Relaxed structures from a DFT study of Ru(EtCp)2 adsorbed on bare α-MoO3(010)

They can include metastable forms and reference structures, such as a clean host or a free molecule. Learned potentials proposed many of the starting structures, and made any amorphous part.

A slab (C14H18Mo18O54Ru), relaxed in r2SCAN+rVV10 with the first 27 atoms held:
105
Lattice="11.0355 0 0 0 11.7096 0 0 0 30" pbc="T T F"
O 2.753 3.767 5
O 6.432 3.767 5
O 10.111 3.767 5
O 2.753 7.671 5
O 6.432 7.671 5
O 10.111 7.671 5
O 2.753 11.574 5
O 6.432 11.574 5
O 10.111 11.574 5
Mo 2.754 3.602 6.657
Mo 6.432 3.602 6.657
Mo 10.111 3.602 6.657
Mo 2.754 7.505 6.657
Mo 6.432 7.505 6.657
Mo 10.111 7.505 6.657
Mo 2.754 11.409 6.657
Mo 6.432 11.409 6.657
Mo 10.111 11.409 6.657
O 2.754 1.868 6.876
O 6.432 1.868 6.876
O 10.111 1.868 6.876
O 2.754 5.771 6.876
O 6.432 5.771 6.876
O 10.111 5.771 6.876
O 2.754 9.674 6.876
O 6.432 9.674 6.876
O 10.111 9.674 6.876
O 0.915 3.896 7.197
O 4.594 3.897 7.197
O 8.271 3.896 7.197
O 0.914 7.798 7.196
O 4.593 7.798 7.195
O 8.271 7.799 7.197
O 0.913 11.704 7.199
O 4.592 11.704 7.19
O 8.273 11.704 7.195
O 2.756 0.003 9.014
O 6.43 0.003 9.005
O 10.108 0.003 9.032
O 2.751 3.905 9.025
O 6.432 3.905 9.039
O 10.114 3.905 9.025
O 2.753 7.806 9.028
O 6.432 7.807 9.033
O 10.111 7.806 9.032
O 4.589 2.018 9.35
O 8.273 2.018 9.347
O 0.914 9.823 9.343
O 4.593 9.825 9.345
O 0.915 2.017 9.357
O 0.915 5.921 9.366
O 4.593 5.922 9.365
O 8.272 5.921 9.364
O 8.271 9.825 9.351
Mo 0.916 0.269 9.55
Mo 4.595 0.271 9.555
Mo 8.263 0.272 9.555
Mo 0.915 4.175 9.57
Mo 4.591 4.176 9.573
Mo 8.274 4.175 9.572
Mo 0.915 8.08 9.572
Mo 4.592 8.081 9.572
Mo 8.272 8.08 9.573
O 0.945 0.098 11.215
O 4.609 0.113 11.219
O 8.224 0.117 11.22
O 0.917 4.011 11.236
O 4.571 4.012 11.236
O 8.298 4.01 11.235
O 0.922 7.937 11.237
O 4.584 7.94 11.237
O 8.275 7.931 11.236
H 2.669 1.679 12.266
H 9.977 1.224 12.524
H 9.787 10.468 12.499
H 2.494 10.738 12.934
C 2.706 1.749 13.34
H 0.329 10.239 13.251
C 10.293 10.099 13.392
H 10.234 3.72 13.469
H 10.093 9.029 13.463
C 10.061 1.495 13.564
H 4.103 10.788 13.591
H 2.51 3.946 13.688
C 3.048 10.928 13.857
C 10.193 2.823 14.067
C 2.625 2.954 14.098
C 2.864 0.65 14.243
Ru 0.932 1.699 14.627
H 2.743 8.908 14.557
C 9.799 10.819 14.64
C 10.031 0.587 14.672
H 8.716 10.661 14.738
C 2.656 9.926 14.936
H 1.626 10.084 15.261
C 2.709 2.606 15.482
C 10.274 2.744 15.492
H 10.245 10.378 15.537
C 2.843 1.187 15.572
H 3.303 10.011 15.811
C 10.186 1.367 15.861
H 10.388 3.576 16.169
H 2.675 3.292 16.314
H 2.933 0.62 16.485
H 10.206 0.975 16.867
